Computed values

WPt2Ni (I-4m2), on the lattice of TaPt2Ni by PBEsol → magnetic moment 0.00 μB/atom